crystal  symmetry  case  method  remark  result
trigonal BaSrAg2P2  P-3m1  (0001) surface plane, top layer half a layer of Ba, then AgP  r2SCAN+rVV10  The ionisation energy lies outside the usual range, so it may be wrong  outward relaxation of surface Ba atoms relative to the slab center -0.35 angstrom
orthorhombic BaTb2S4  Pnma  chlorine substituting for sulfur (Cl_S), Wyckoff position 4c at (0.48, 0.25, 0.28), growth conditions giving the defect its lowest formation energy  r2SCAN+rVV10 with HSE06 band edges  -  E_form (E_F at midgap) -0.70 eV
tetragonal Ag4CuF5  I4/m  (310) surface plane, top layer F, then F and Ag  DFT (r2SCAN)  -  mean in-plane tensile surface stress 0.3 N/m
C12H10Cl3N2Sb  P-1  (001) surface, ending in Cl over H2Cl, from the bulk band edges  hybrid DFT (HSE06)  -  electron affinity 3.91 eV
monoclinic zirconium oxide  -  tantalum–germanium defect pair (Ta_Zr–Ge_Zr)  PBE0  some electrons of Ge_Zr–Ta_Zr(-2) may be the host's own  transition level ε(2-/-) measured from the VBM 5.30 eV
monoclinic Ag2CdSiTe2Se2  C2  (001) surface plane, top layer half a layer of Cd, then Te  r2SCAN+rVV10  -  outward relaxation of surface Cd atoms relative to the slab center -1.68 angstrom
orthorhombic Mg2ZnO3  Cmc21  aluminum substituting for magnesium (Al_Mg)  hybrid DFT (HSE06)  -  transition level ε(0/+) measured from the VBM 4.19 eV; transition level ε(0/+) measured down from the CBM 0.11 eV
orthorhombic Mg2OSe  Pmmn  vacancy on the magnesium sublattice (V_Mg), on the 2a site, fractional coordinates 0.25, 0.25, 0.17  hybrid DFT (HSE06)  further charges may be stable  transition level ε(2-/-) measured from the VBM 0.51 eV; transition level ε(2-/-) measured down from the CBM 3.06 eV
cubic Mg3HgS4  P-43m  lithium substituting for mercury (Li_Hg)  r2SCAN with HSE06 band edges  -  emission FWHM at room temperature for electron capture in charge state 0 0.51 eV
Li5AlO4  Pbca  Mg on Al's site, in the growth that favours it most  r2SCAN with HSE06 band edges  further charges may be stable  formation energy at the VBM for charge state +1 1.73 eV; formation energy at the VBM for charge state 0 1.41 eV; formation energy at the VBM for charge state -1 3.58 eV
wurtzite AlN  P63mc  Be on Al's site  hybrid DFT (HSE06)  -  M_tot (q = 0) 1 μB; M_tot (q = -1) 0 μB
triclinic Gd2B4O9  P-1  (100) surface plane, top layer half a layer of B, then O  DFT (r2SCAN)  -  μ_loc (topmost Gd atoms) 6.84 μB
Li4CaB10O16(OH)4  Pnc2  O vacancy, site 4c at 0.39 0.09 0.06  r2SCAN with HSE06 band edges  further charges may be stable  transition level ε(0/2+) measured from the VBM 3.19 eV; transition level ε(0/2+) measured down from the CBM 3.66 eV
rhombohedral CdAl4Sb4S  R3m  lithium substituting for cadmium (Li_Cd), at the chemical potential limit most favorable to the defect  r2SCAN+rVV10 with HSE06 band edges  -  formation energy at the VBM for charge state 0 1.28 eV; formation energy at the VBM for charge state -1 1.33 eV
monoclinic Li4Ca2MgSi2N6  C2/m  europium substituting for calcium (Eu_Ca)  r2SCAN with HSE06 band edges  -  zero-phonon transition energy for electron capture by the q = +1 defect 2.54 eV; Franck–Condon shift for electron capture at charge +1 0.58 eV; average vibrational quantum for electron capture by a centre of charge +1 77 meV; lower bound on the Huang–Rhys factor S for electron capture in charge state +1 7.5; classical ΔE_b for nonradiative electron capture at charge +1 1.67 eV; emission peak energy for radiative electron capture in charge state +1 1.96 eV
Ag₂O₃  Fdd2  Tm atom occupying an Ag lattice site  r2SCAN with HSE06 band edges  -  N_unpaired (excluding 4f, q = +2) 0.00; N_unpaired (excluding 4f, q = +1) 1; N_unpaired (excluding 4f, q = 0) 0.00
rhombohedral Ni4Al3Ge  R3  (11-20) surface plane, top layer Al, then NiAl  DFT (r2SCAN)  -  work function 4.66 eV
Ge3O4  P42/mbc  interstitial H, in the growth that favours it most  r2SCAN with HSE06 band edges  -  E_form (E_F at midgap) 1.48 eV
monoclinic BiSb7Te12  C2/m  europium substituting for bismuth (Eu_Bi), at the chemical potential limit most favorable to the defect  r2SCAN+rVV10 with HSE06 band edges  further charges may be stable  E_form (E_F at midgap) 0.14 eV
tetragonal AgHg2AlTe4  I-42m  lanthanum substituting for mercury (La_Hg)  r2SCAN+rVV10 with HSE06 band edges  -  transition level ε(0/+) measured from the VBM 0.96 eV; transition level ε(0/+) measured down from the CBM 0.00 eV
trigonal Mo3Se4S2  P3m1  (0001) surface plane, top layer S, then Mo, S and Se, from the bulk band edges  hybrid DFT (HSE06)  -  E_vac − E_VBM 5.61 eV
YAG (Y3Al5O12)  Ia-3d  Ta on Al's site, site 16a at 0 0 0  hybrid DFT (HSE06)  -  emission bandwidth at room temperature for hole capture by a center of charge +1 0.76 eV
half-Heusler YNiSb  -  (100) surface plane, top layer half a layer of Ni, then YSb  DFT (r2SCAN)  -  surface energy 1.29 J/m²
rhombohedral magnesium metastannate  R3c  oxygen self-interstitial (O_i)  r2SCAN with HSE06 band edges  -  emission FWHM at room temperature for electron capture in charge state +1 0.80 eV